Computed values

r²SCAN predicts that the lanthanum cobalt gold nitride La2CoAuN (space group No. 123) has an occupation n_5d per Au atom of 9.5, a barycentre of the filled part of the Au 5d band referenced to the Fermi energy of -5.08 eV, an occupation n_2p per N atom of 4.1 and a barycentre of the filled part of the N 2p band referenced to the Fermi energy of -4.24 eV. r²SCAN predicts that NbNi5Zn2 (space group I4/mmm) has an occupation n_4d per Nb atom of 4.4, a barycentre of the filled part of the Nb 4d band referenced to the Fermi energy of -3.34 eV, an occupation n_3d per Ni atom of 8.9, a barycentre of the filled part of the Ni 3d band referenced to the Fermi energy of -2.00 eV, an occupation n_3d per Zn atom of 10 and a barycentre of the filled part of the Zn 3d band referenced to the Fermi energy of -7.43 eV. r²SCAN predicts that the gold ruthenium fluoride AuRuF6 (space group No. 148) has a CBM effective mass of 2.50 m_e. r²SCAN predicts that Cr3Mn3B4 (space group Amm2) has an avg. Bader charge (Cr) of 0.78 e, an avg. Bader charge (Mn) of 0.46 e and an avg. Bader charge (B) of -0.93 e. r²SCAN gives the Pt-Cu compound Pt2Cu5 (space group No. 15) a free-carrier plasma energy without interband screening of 5.17 eV, a smallest principal value of unscreened ħω_p of 4.46 eV, a localised surface plasmon Q factor (−ε1/ε2) for 633 nm light of 0.59, an αs (opaque sample) of 32 %, a T_lum (film thickness 10 nm) of 25 % and a hyperbolic spectral bandwidth Δ(ħω) of 0.00 eV. HSE06 gives Co3Si2O9H4 (space group No. 157) a calculated VBM–CBM gap of 4.05 eV. r²SCAN predicts that Pt6ZnIn (space group P4/mmm) has an occupation n_5d per Pt atom of 9.0, a barycentre of the filled part of the Pt 5d band referenced to the Fermi energy of -3.23 eV, an occupation n_3d per Zn atom of 10, a barycentre of the filled part of the Zn 3d band referenced to the Fermi energy of -7.04 eV, an occupation n_5s per In atom of 1.2 and a barycentre of the filled part of the In 5s band referenced to the Fermi energy of -6.49 eV. r2SCAN+rVV10 gives Ba6Te3SeBr2 (space group No. 12) an intraband plasma frequency of 3.04 eV, an rms electron group velocity at EF of 6.34 ×10⁵ m/s, a ρ0λ product of 34.4 ×10⁻¹⁶ Ω m², a minimum unscreened plasma frequency of 2.88 eV, an ωp,max of 3.13 eV and a resistivity–mean free path product along the best axis of 32.6 ×10⁻¹⁶ Ω m². r2SCAN + SOC gives Hf6MnAl2 (space group P-62m) an anisotropy constant K of 0.76 MJ/m³ and a magnetocrystalline anisotropy energy of 0.84 meV per magnetic atom. r²SCAN gives the Nb-Mn-Ir compound Nb3MnIr4 (space group No. 51) a bandgap calculated with spin–orbit coupling (SOC) of 0.00 eV. r²SCAN predicts that the Ba-Ir-Sn compound Ba2Ir3Sn5 (space group No. 72) has an E_f of -0.51 eV atom⁻¹. r²SCAN gives NdAu2In4 (space group Pnma) a Nd 5d partial density of states at the Fermi level per eV per Nd atom of 0.59, an Au 5d partial density of states at the Fermi level per eV per Au atom of 0.058, an In 5s partial density of states at the Fermi level per eV per In atom of 0.061 and an In 5p partial density of states at the Fermi level per eV per In atom of 0.20. r²SCAN gives Pu2MnN2Te2 (space group No. 12) an unsigned quadrupole coupling constant (QCC) of N of 1.02 MHz, a highest NQR transition frequency for N of 0.838 MHz, a Vzz at the Te nucleus of -10.9 ×10²¹ V/m² and an electric field gradient asymmetry η at the tellurium nucleus of 0.60. r²SCAN predicts that the barium calcium molybdenum oxide Ba2CaMoO6 (space group No. 12) has a mh* along c of 3.0 m_e, an effective mass of holes in the b direction of 3.1 m_e and a mh* (⊥ bc plane) of 3.5 m_e. r²SCAN gives the barium magnesium zinc silicide BaMgZn2Si2 (space group No. 164) a R(450 nm) of 52 %, a R(550 nm) of 50 %, a R(633 nm) of 48 % and a R(650 nm) of 48 %. r2SCAN+rVV10 predicts that C8H12FeN2O4S (space group No. 26) has an E_above_hull of 163 meV atom⁻¹, a crystal binding energy relative to isolated atoms of 4.66 eV atom⁻¹ and a theoretical density of 1.90 g/cm³.